Simulation summary

Calculations on Ca3Mg4 (I4/mmm) with TASK (remark: doubtful) yield an average DOS within approximately ±0.2 eV of the Fermi level of 0.392 states/eV per atom.

With r²SCAN+SOC, we obtain for the (100) surface of Ti2PdSi2 (P4/mbm) (6.2 Å film) an average DOS within approximately ±0.2 eV of the Fermi level of 0.657 states/eV per atom.

Calculations on hexagonal NiRhP (P-62m, #189) with vdW-DF3-opt1 yield an average DOS within approximately ±0.2 eV of the Fermi level of 0.469 states/eV per atom.

Calculations on the (100) facet of orthorhombic GaNi2La2 (Cmmm, #65) (t_film = 3.9 Å) with hybrid DFT (HSE06) yield an average DOS within approximately ±0.2 eV of the Fermi level of 0.599 states/eV per atom.

With DFT (LDA), we obtain for the (10-11) facet of rhombohedral Pd3Ir2 (R-3m, #166) (t_film = 9.4 Å) an average DOS within approximately ±0.2 eV of the Fermi level of 1.429 states/eV per atom.

With DFT (r2SCAN), we obtain for the (001) facet of tetragonal YGe (I41/amd, #141) (t_film = 21.3 Å) an average DOS within approximately ±0.2 eV of the Fermi level of 0.652 states/eV per atom.

Calculations on the (10-11) facet of hexagonal FeGe (t_film = 4.8 Å) with PBEsol+SOC yield an average DOS within approximately ±0.2 eV of the Fermi level of 0.649 states/eV per atom, a largest on-site spin moment of 1.931 μB and a highest atom-resolved orbital moment mL in absolute value of 0.056 μB.

Calculations on the (001) facet of monoclinic VZr2N2 (C2/m, #12) (t_film = 11.0 Å) with r²SCAN+SOC yield an average DOS within approximately ±0.2 eV of the Fermi level of 0.480 states/eV per atom and a highest atom-resolved orbital moment mL in absolute value of 0.041 μB.

With vdW-DF3-opt1, we obtain for the (110) facet of monoclinic Hg2Rb4O (C2/m, #12) (t_film = 12.3 Å) an average DOS within approximately ±0.2 eV of the Fermi level of 0.464 states/eV per atom.

With DFT (LDA), we obtain for tetragonal NiSc2Mg (P4/mmm, #123) an average DOS within approximately ±0.2 eV of the Fermi level of 0.800 states/eV per atom and an average vF of 3.267 10⁵ m/s.

Calculations on the (110) surface of Pd4CuAl3 (P4/mmm) (4.3 Å film) with DFT-PBEsol yield an average DOS within approximately ±0.2 eV of the Fermi level of 0.448 states/eV per atom.

With DFT-PBEsol, we obtain for the (001) facet of monoclinic Cu4Pt3 (C2/m, #12) (t_film = 12.2 Å) an average DOS within approximately ±0.2 eV of the Fermi level of 0.605 states/eV per atom.

With hybrid DFT (HSE06), we obtain for tetragonal Ga4Co5Fe (P4/mmm, #123) an average DOS within approximately ±0.2 eV of the Fermi level of 0.299 states/eV per atom, a spin polarization ratio near the Fermi energy of -3.19 % and a largest on-site spin moment of 3.245 μB.

With DFT (LDA), we obtain for the (10-10) surface of V2W (P-3m1) (14.7 Å film) an average DOS within approximately ±0.2 eV of the Fermi level of 1.289 states/eV per atom.

Calculations on the (010) facet of monoclinic InCu3Ag2 (Cm, #8) (t_film = 6.1 Å) with hybrid DFT (HSE06) yield an average DOS within approximately ±0.2 eV of the Fermi level of 0.271 states/eV per atom.

Calculations on the (001) facet of orthorhombic NiLa2S (Cmcm, #63) (t_film = 4.1 Å) with DFT (r2SCAN) (remark: doubtful) yield an average DOS within approximately ±0.2 eV of the Fermi level of 0.811 states/eV per atom.

With DFT-PBEsol, we obtain for the (11-20) facet of rhombohedral GaTi6C (R-3, #148) (t_film = 11.6 Å) an average DOS within approximately ±0.2 eV of the Fermi level of 1.219 states/eV per atom.

With WC, we obtain for tetragonal MoW6 (I4/mmm, #139) an average DOS within approximately ±0.2 eV of the Fermi level of 0.498 states/eV per atom.

Calculations on the (110) facet of cubic MoW2Ta (Fm-3m, #225) (t_film = 4.5 Å) with HSE03+SOC yield an average DOS within approximately ±0.2 eV of the Fermi level of 0.674 states/eV per atom.

Calculations on the (11-20) facet of trigonal Al2NiPd3Zr2 (P3m1, #156) (t_film = 8.4 Å) with DFT (r2SCAN) yield an average DOS within approximately ±0.2 eV of the Fermi level of 0.616 states/eV per atom.

Calculations on trigonal SnAuPdSb (P3m1, #156) with r²SCAN+SOC yield an average DOS within approximately ±0.2 eV of the Fermi level of 0.376 states/eV per atom and an average vF of 8.872 10⁵ m/s.

Calculations on a (0001) thin film of In3Au2 (approximately 13 Å thick) with hybrid DFT (HSE06) yield an average DOS within approximately ±0.2 eV of the Fermi level of 0.310 states/eV per atom.

With DFT-PBEsol, we obtain for the (100) surface of Sc2Cu2In (P4/mbm) (3.6 Å film) an average DOS within approximately ±0.2 eV of the Fermi level of 1.142 states/eV per atom.

With HSE06+D3(BJ), we obtain for a two-dimensional (2D) nanosheet of monoclinic WTaS3Te (Cm, #8) (1-layer slab) an average DOS within approximately ±0.2 eV of the Fermi level of 0.373 states/eV per atom.

With HSEsol, we obtain for the (11-20) surface of AgAl7 (R-3m) (4.3 Å film) an average DOS within approximately ±0.2 eV of the Fermi level of 0.338 states/eV per atom.

Calculations on the (11-20) facet of rhombohedral Y3C2 (R-3m, #166) (t_film = 3.6 Å) with r²SCAN+SOC yield an average DOS within approximately ±0.2 eV of the Fermi level of 0.563 states/eV per atom.

Calculations on a two-dimensional (2D) nanosheet of monoclinic SnHfSSe3 (Pm, #6) (1-layer slab) with DFT (LDA) yield an average DOS within approximately ±0.2 eV of the Fermi level of 0.204 states/eV per atom.

Calculations on the (100) facet of tetragonal SnHf8 (I4/mmm, #139) (t_film = 18.9 Å) with DFT (r2SCAN) yield an average DOS within approximately ±0.2 eV of the Fermi level of 0.969 states/eV per atom.

Calculations on orthorhombic Co2Cr (Cmcm, #63) with TM yield an average DOS within approximately ±0.2 eV of the Fermi level of 1.123 states/eV per atom.

With r²SCAN+rVV10, we obtain for the (100) facet of tetragonal CuNiYSi2 (I-4m2, #119) (t_film = 7.9 Å) an average DOS within approximately ±0.2 eV of the Fermi level of 0.600 states/eV per atom.

With DFT-PBEsol, we obtain for the (001) facet of tetragonal Cr2W (I4/mmm, #139) (t_film = 8.8 Å) an average DOS within approximately ±0.2 eV of the Fermi level of 1.069 states/eV per atom, a spin polarization ratio near the Fermi energy of 16.95 % and a largest on-site spin moment of 2.295 μB.

Calculations on the (100) facet of orthorhombic Ru5V3 (Pbam, #55) (t_film = 13.0 Å) with DFT (LDA) yield an average DOS within approximately ±0.2 eV of the Fermi level of 0.732 states/eV per atom.